Computed values

Calculations on SbSc2Te (R3m) with mBEEF yield a near-Fermi-level density of states (DOS, window half-width ≈ 0.2 eV) of 0.666 states/eV per atom and a ⟨vF⟩ of 2.970 10⁵ m/s.
With SCAN, we obtain for BaSrZn4 (P6/mmm) a near-Fermi-level density of states (DOS, window half-width ≈ 0.2 eV) of 0.743 states/eV per atom.
Calculations on AlHf2Si2 (Immm) (-1.6% equibiaxial strain in (010)) with r2SCAN+SOC yield a near-Fermi-level density of states (DOS, window half-width ≈ 0.2 eV) of 0.368 states/eV per atom, a strain-induced change in total energy of 7.515 meV per atom and an average in-plane stress (tensile positive) of -4.592 GPa.
With r2SCAN+SOC, we obtain for Al3SnTa2 (Fmmm) a near-Fermi-level density of states (DOS, window half-width ≈ 0.2 eV) of 0.278 states/eV per atom.
With PBEsol, we obtain for Hf2NNb (Cmmm) a near-Fermi-level density of states (DOS, window half-width ≈ 0.2 eV) of 0.503 states/eV per atom, a ⟨vF⟩ of 3.560 10⁵ m/s, a Drude plasma energy ħω_p averaged over directions of 3.814 eV and an orientationally averaged ρλ figure of merit of 15.37 10⁻¹⁶ Ω m².
Calculations on CNNbTa (Pmma) with AM05 yield a near-Fermi-level density of states (DOS, window half-width ≈ 0.2 eV) of 0.441 states/eV per atom.
Calculations on Zr3Ru2NiGa3 (P-62m) with LDA yield a near-Fermi-level density of states (DOS, window half-width ≈ 0.2 eV) of 0.631 states/eV per atom.
Calculations on In2Ga3N3Sb2 (R3m) with SOGGA (remark: doubtful) yield a near-Fermi-level density of states (DOS, window half-width ≈ 0.2 eV) of 0.212 states/eV per atom.
Calculations on TaRe3 (P4/nmm) with optB86b-vdW yield a near-Fermi-level density of states (DOS, window half-width ≈ 0.2 eV) of 0.753 states/eV per atom.
Calculations on NiRuSc2 (P4/mmm) (under 10 GPa pressure) with WC yield a near-Fermi-level density of states (DOS, window half-width ≈ 0.2 eV) of 0.406 states/eV per atom.
With HSE06, we obtain for AgAl3Cu2ScZr2 (Amm2) a near-Fermi-level density of states (DOS, window half-width ≈ 0.2 eV) of 0.392 states/eV per atom.
With PBEsol, we obtain for CNV4 (P-3m1) (same cell size and shape as Ta4CN) a near-Fermi-level density of states (DOS, window half-width ≈ 0.2 eV) of 0.866 states/eV per atom, a Drude plasma energy ħω_p averaged over directions of 2.757 eV, a bare in-plane plasma frequency ωp,ab of 2.884 eV, an ωp ∥ c of 2.483 eV, an orientationally averaged ρλ figure of merit of 15.10 10⁻¹⁶ Ω m² and a (ρλ)_ab of 13.02 10⁻¹⁶ Ω m².
Calculations on AlCaIn5 (P4/mmm) with HSE06 yield a near-Fermi-level density of states (DOS, window half-width ≈ 0.2 eV) of 0.335 states/eV per atom.
With r²SCAN, we obtain for Mo3V5 (P4/mmm) a near-Fermi-level density of states (DOS, window half-width ≈ 0.2 eV) of 1.044 states/eV per atom.
With LDA, we obtain for ZrNiCuAl (F-43m) a near-Fermi-level density of states (DOS, window half-width ≈ 0.2 eV) of 0.425 states/eV per atom and a ⟨vF⟩ of 3.840 10⁵ m/s.
With HSE12, we obtain for ScTiCuGa (P4mm) a near-Fermi-level density of states (DOS, window half-width ≈ 0.2 eV) of 0.467 states/eV per atom and a ⟨vF⟩ of 3.434 10⁵ m/s.